Simulation summary

the reaction Mo(CH2CHCH2)Cp(CO)2* + O* → Mo(CH2CHCH2)(CO)2* + cyclo[CH(O)CHCHCHCH]* on Mo(110) precovered with 4.6 O per nm², 1.75 nm² cell; harmonic transition-state theory on r2SCAN+rVV10//rev-vdW-DF2 (remark: the same calculation in rev-vdW-DF2 missed its lab check on clean surfaces' barriers; the barrier may be too low, as DFT didn't follow the whole path; DFT didn't follow the whole path; may be too fast, as any rise to the separated fragments isn't counted); log10 of the forward reaction rate per site in s⁻¹ at unit coverages and 200 °C -28.0; log10 of the forward reaction rate per site in s⁻¹ at unit coverages and 300 °C -20.9; log10 of the forward reaction rate per site in s⁻¹ at unit coverages and 400 °C -15.9
reaction HCOOH* → HCO* + OH* on Rh(111) precovered with 2.5 Me-amd per nm², 1.57 nm² cell, Me-amd: N,N'-dimethylacetamidinate; harmonic transition-state theory on optB88-vdW//rev-vdW-DF2 (remark: the same calculation in rev-vdW-DF2 missed its lab check on clean surfaces' barriers; the barrier may be too high, as the path starts above the reactants' lowest state); log10 of the forward rate coefficient in s⁻¹ at 200 °C 5.6; log10 of the forward rate coefficient in s⁻¹ at 300 °C 6.5; log10 of the forward rate coefficient in s⁻¹ at 400 °C 7.2; log₁₀(k_−1/s⁻¹), reverse step, per site with θ = 1 for each reacting adsorbate, T = 300 °C 7.5
Nb(CH3)3Cl2* → Nb(CH3)3Cl* + Cl* on H-precovered, Si-terminated NbSi2(10-12) (9.8 H/nm²), simulation cell of 1.53 nm² in the surface plane; harmonic transition-state theory on RPBE//rev-vdW-DF2 (remark: the layer rearranges into a higher form than its reference, and a lower one may exist; the saddle has no imaginary mode on a rigid slab; the surface itself rearranges; may be too fast, as any rise to the separated fragments isn't counted; the reactant is unbound in this method, so this means little); log10 of the forward rate coefficient in s⁻¹ at 200 °C 9.3; log10 of the forward rate coefficient in s⁻¹ at 300 °C 10.0; log10 of the forward rate coefficient in s⁻¹ at 400 °C 10.6
reaction ZrCpCl3* + Si* → ZrCpCl2* + SiCl* on Si-terminated ZrSi2(021) (axes c < a < b); harmonic transition-state theory on rev-vdW-DF2 (remark: this method missed its lab check on barriers); log10 of the forward reaction rate per site in s⁻¹ at unit coverages and 200 °C 6.5; log10 of the forward reaction rate per site in s⁻¹ at unit coverages and 300 °C 7.5; log10 of the forward reaction rate per site in s⁻¹ at unit coverages and 400 °C 8.2; log₁₀(k_−1/s⁻¹), reverse step, per site with θ = 1 for each reacting adsorbate, T = 300 °C 2.1
reaction Ti(cyclo[CCHCHCHCH])(Cp)* → Ti(Cp)* + cyclo[CCHCHCHCH]* on Si-terminated TiSi(210) (axes b < c < a); harmonic transition-state theory on rev-vdW-DF2 (remark: this method missed its lab check on barriers; an adsorbate's ring lies on the surface, and has nearly left its metal); log10 of the forward rate coefficient in s⁻¹ at 200 °C 8.2; log10 of the forward rate coefficient in s⁻¹ at 300 °C 9.0; log10 of the forward rate coefficient in s⁻¹ at 400 °C 9.5
the reaction SiBrCl* → SiCl* + Br* on Mo/Si-terminated tetragonal MoSi2(110); harmonic transition-state theory on rev-vdW-DF2 (remark: this method missed its lab check on barriers); log10 of the forward rate coefficient in s⁻¹ at 200 °C 11.8; log10 of the forward rate coefficient in s⁻¹ at 300 °C 11.9; log10 of the forward rate coefficient in s⁻¹ at 400 °C 12.0; log₁₀(k_−1/s⁻¹), reverse step, per site with θ = 1 for each reacting adsorbate, T = 300 °C 8.6
the reaction Ni(Me-amd)* → Ni* + Me-amd* on Al-terminated NiAl(100), Me-amd: N,N'-dimethylacetamidinate; harmonic transition-state theory on optB88-vdW//rev-vdW-DF2 (remark: the same calculation in rev-vdW-DF2 missed its lab check on barriers; an earlier saddle may be higher); log10 of the forward rate coefficient in s⁻¹ at 200 °C 7.2; log10 of the forward rate coefficient in s⁻¹ at 300 °C 8.3; log10 of the forward rate coefficient in s⁻¹ at 400 °C 9.0; log₁₀(k_−1/s⁻¹), reverse step, per site with θ = 1 for each reacting adsorbate, T = 300 °C 5.2
the reaction Hf(HI)NI* → HfNI* + HI* on Hf/N-terminated HfN(100); harmonic transition-state theory on optB88-vdW//rev-vdW-DF2 (remark: the same calculation in rev-vdW-DF2 missed its lab check on barriers; a lower path, on which other bonds change too, may exist; freeing the products takes more than this barrier; the saddle is mainly another motion than the bond's breaking; a reactant or product has no intact minimum); log10 of the forward rate coefficient in s⁻¹ at 200 °C 8.9; log10 of the forward rate coefficient in s⁻¹ at 300 °C 9.6; log10 of the forward rate coefficient in s⁻¹ at 400 °C 10.0
reaction Al(Me-amd)Cl* → AlCl* + Me-amd* on Al/Cu-terminated θ-CuAl2(101), Me-amd: N,N'-dimethylacetamidinate; harmonic transition-state theory on optB88-vdW//rev-vdW-DF2 (remark: the same calculation in rev-vdW-DF2 missed its lab check on barriers; the surface itself rearranges; DFT didn't follow the whole path); log10 of the forward rate coefficient in s⁻¹ at 200 °C 5.9; log10 of the forward rate coefficient in s⁻¹ at 300 °C 6.8; log10 of the forward rate coefficient in s⁻¹ at 400 °C 7.5; log₁₀(k_−1/s⁻¹), reverse step, per site with θ = 1 for each reacting adsorbate, T = 300 °C 10.5
the reaction Ta(CH3O)3(NH)* + H* → Ta(CH3O)2(NH)* + CH3OH* on N-terminated ε-TaN(10-11); harmonic transition-state theory on RPBE//rev-vdW-DF2 (remark: a lower path, on which other bonds change too, may exist; only an estimate, as no saddle converged); log10 of the forward reaction rate per site in s⁻¹ at unit coverages and 200 °C -6.1; log10 of the forward reaction rate per site in s⁻¹ at unit coverages and 300 °C -2.4; log10 of the forward reaction rate per site in s⁻¹ at unit coverages and 400 °C 0.1; log₁₀(k_−1/s⁻¹), reverse step, per site with θ = 1 for each reacting adsorbate, T = 300 °C 1.6
reaction Al(Me-amd)Cl* → Al(Me-amd)* + Cl* on Al/Cu-terminated η2-CuAl(001) (axes b < c < a), Me-amd: N,N'-dimethylacetamidinate; harmonic transition-state theory on rev-vdW-DF2 (remark: this method missed its lab check on barriers); log10 of the forward rate coefficient in s⁻¹ at 200 °C 1.9; log10 of the forward rate coefficient in s⁻¹ at 300 °C 4.2; log10 of the forward rate coefficient in s⁻¹ at 400 °C 5.8; log₁₀(k_−1/s⁻¹), reverse step, per site with θ = 1 for each reacting adsorbate, T = 300 °C 10.3
AlH2(C5H5)(ads) → AlH(C5H5)(ads) + H(ads) on RuAl(110) with mixed Al/Ru termination; harmonic transition-state theory on rev-vdW-DF2 (remark: this method missed its lab check on barriers; an adsorbate's ring lies on the surface, and has nearly left its metal); log10 of the forward rate coefficient in s⁻¹ at 200 °C 12.0; log10 of the forward rate coefficient in s⁻¹ at 300 °C 12.2; log10 of the forward rate coefficient in s⁻¹ at 400 °C 12.4
the reaction MoBr4* → MoBr3* + Br* on Si-terminated Mo5Si3(110); harmonic transition-state theory on optB88-vdW//rev-vdW-DF2 (remark: the same calculation in rev-vdW-DF2 missed its lab check on barriers; it probably has a faster way to split; no saddle was found on the path); log10 of the forward rate coefficient in s⁻¹ at 200 °C 8.5; log10 of the forward rate coefficient in s⁻¹ at 300 °C 9.3; log10 of the forward rate coefficient in s⁻¹ at 400 °C 9.9; log₁₀(k_−1/s⁻¹), reverse step, per site with θ = 1 for each reacting adsorbate, T = 300 °C -8.5; log₁₀ of the surface reaction probability per collision from the gas phase at 300 °C 0.0
the reaction TaI5* → TaI4* + I* on Si-terminated TaSi2(10-12) precovered with 3.9 N(CH3)2 per nm², 1.53 nm² cell; harmonic transition-state theory on r2SCAN+rVV10//rev-vdW-DF2 (remark: the same calculation in rev-vdW-DF2 missed its lab check on clean surfaces' barriers; an adsorbed state may be short-lived; it may split as it lands; the surface itself rearranges; may be too fast, as any rise to the separated fragments isn't counted); log10 of the forward rate coefficient in s⁻¹ at 200 °C 9.9; log10 of the forward rate coefficient in s⁻¹ at 300 °C 10.4; log10 of the forward rate coefficient in s⁻¹ at 400 °C 10.7
reaction Ru(C2H5)Cp(CO)2* → Ru(C2H5)(CO)2* + (Cp)* on Ru(0001) precovered with 5.0 O per nm², simulation cell of 1.59 nm² in the surface plane; harmonic transition-state theory on RPBE//rev-vdW-DF2 (remark: the barrier may be too high, as the path starts above the reactants' lowest state; DFT didn't follow the whole path; may be too fast, as any rise to the separated fragments isn't counted; the reactant is unbound in this method, so this means little); log10 of the forward rate coefficient in s⁻¹ at 200 °C 0.8; log10 of the forward rate coefficient in s⁻¹ at 300 °C 2.8; log10 of the forward rate coefficient in s⁻¹ at 400 °C 4.3
CH3C* dissociation to CH2C* + H* at the (100) surface of iridium; harmonic transition-state theory on rev-vdW-DF2 (remark: this method missed its lab check on barriers); log10 of the forward rate coefficient in s⁻¹ at 200 °C 4.9; log10 of the forward rate coefficient in s⁻¹ at 300 °C 6.2; log10 of the forward rate coefficient in s⁻¹ at 400 °C 7.1; log₁₀(k_−1/s⁻¹), reverse step, per site with θ = 1 for each reacting adsorbate, T = 300 °C 6.7